Calculated properties

ZnNi3S4 [P-43m, #215]; PBEsol; formation energy from the elements: -0.29 eV atom⁻¹
HgMg3Se3Te [P3m1, #156]; WC (remark: doubtful: it includes the strain energy of another functional's geometry); formation energy from the elements: -0.92 eV atom⁻¹
ThRhAs [F-43m, #216]; r2SCAN; formation energy from the elements: -1.20 eV atom⁻¹
Pt3IrGe4 [C2/m, #12]; HSE06; formation energy from the elements: -0.46 eV atom⁻¹
Hf3GeO8 [Cmmm, #65]; HSE06 (remark: doubtful: it includes the strain energy of another functional's geometry); formation energy from the elements: -2.85 eV atom⁻¹
Ru5Ni3 [Im-3m, #229]; PBEsol; formation energy from the elements: 0.39 eV atom⁻¹
BaPbSnO4 [Cmc2_1, #36]; LDA (remark: doubtful: it includes the strain energy of another functional's geometry); formation energy from the elements: -2.11 eV atom⁻¹
Ta2Pd4Au3 [C2/m, #12]; r2SCAN; formation energy from the elements: -0.34 eV atom⁻¹
C3H7PO2 [P-1]; rVV10; formation energy from the elements: -0.40 eV atom⁻¹
MgZn5Se6 [R3, #146]; MACE-MPA-0 (machine-learned potential); formation energy from the elements: -0.81 eV atom⁻¹
CoNi4 [I4/m, #87]; HSE06 (remark: doubtful: it includes the strain energy of another functional's geometry); formation energy from the elements: -0.09 eV atom⁻¹
PAt3 [R-3, #148]; PBEsol (remark: doubtful: it includes the strain energy of another functional's geometry); formation energy from the elements: -0.15 eV atom⁻¹
Pt2Sn3 [P6_3/mmc, #194]; r2SCAN+rVV10 (remark: doubtful: it includes the strain energy of another functional's geometry); formation energy from the elements: -0.56 eV atom⁻¹
Co5Ni3 [I-4m2, #119]; r2SCAN-L (remark: doubtful: it includes the strain energy of another functional's geometry); formation energy from the elements: 0.00 eV atom⁻¹
In2Ga2Sb3As [Pm, #6]; WC (remark: doubtful: it includes the strain energy of another functional's geometry); formation energy from the elements: -0.12 eV atom⁻¹
Hf7SiC2N2 [Pmm2, #25]; SCAN (remark: doubtful: it includes the strain energy of another functional's geometry); formation energy from the elements: -0.80 eV atom⁻¹
Sn4SSe6Te [P3m1, #156]; BEEF-vdW (remark: doubtful: it includes the strain energy of another functional's geometry); formation energy from the elements: -0.28 eV atom⁻¹
La2W [I4/mmm, #139]; r2SCAN+SOC (remark: doubtful: it includes the strain energy of another functional's geometry); formation energy from the elements: 0.64 eV atom⁻¹
CrRh4NiGa2 [P4/mmm, #123]; r2SCAN (remark: doubtful); formation energy from the elements: -0.45 eV atom⁻¹
Mg4STe3 [R3m, #160]; PBEsol; formation energy from the elements: -0.92 eV atom⁻¹
Ni7AlGe2 [I4/mmm]; r2SCAN; formation energy from the elements: -0.26 eV atom⁻¹
ZrNbCAs [P3m1, #156]; PBEsol; formation energy from the elements: -0.93 eV atom⁻¹
Cs2MgSnP2 [P-4m2, #115]; PBEsol; formation energy from the elements: -0.38 eV atom⁻¹
Pb2IrO4 [I4/mmm, #139]; r2SCAN; formation energy from the elements: -0.94 eV atom⁻¹